MgZr2TiBi2 [Immm, #71], (100)-oriented surface, 8.3 Å slab by PET-MAD-S 1.6 (machine-learned potential) => surface formation energy 1.09 J m⁻²
HfTiSi2 [Pmn21, #31], (100)-oriented surface, 5.5 Å slab by PET-OMAD-S (machine-learned potential) => surface formation energy 2.05 J m⁻²
cobalt diarsenide [P21/c, #14], (010)-oriented surface, 5.8 Å slab by DFT-PBE (remark: doubtful: it includes the strain energy of another functional's geometry) => surface formation energy 1.23 J m⁻²
SrZrO2 [R3m], (11-20) surface, 7.3 Å film by DFT (LDA) => surface formation energy 0.69 J m⁻²
Th2Al [I4/mcm], (101) surface, 4.5 Å film by DFT-r2SCAN => surface formation energy 1.30 J m⁻²
hcp Pd [P63/mmc], (10-10) surface, 14.1 Å film by MEAM (force field) => surface formation energy 1.44 J m⁻² [experiment: Pd (fcc, Fm-3m): mean surface energy = 2.1 J/m²]
Ca2Au2Pb [P4/mbm, #127], (100)-oriented surface, 4.0 Å slab by DFT (LDA) => surface formation energy 1.16 J m⁻²
cubic Mo4GaS8, (001)-oriented surface, 4.8 Å slab by AM05 (remark: doubtful: it includes the strain energy of another functional's geometry) => surface formation energy 0.55 J m⁻²
RuNiGeSi [P21, #4], (001)-oriented surface, 4.7 Å slab by DFT-PBE (remark: doubtful: it includes the strain energy of another functional's geometry) => surface formation energy 1.64 J m⁻²
Li2AgCl3 [Immm, #71], (010)-oriented surface, 10.5 Å slab by DFT-PBE (remark: doubtful: it includes the strain energy of another functional's geometry) => surface formation energy 0.15 J m⁻²
Al2PAs [R3m, #160], (11-20)-oriented surface, 4.0 Å slab by PET-OMat-S (machine-learned potential) => surface formation energy 0.62 J m⁻²
copper indium oxide [P3m1, #156], (11-20)-oriented surface, 5.2 Å slab by DFT-r2SCAN => surface formation energy 0.81 J m⁻²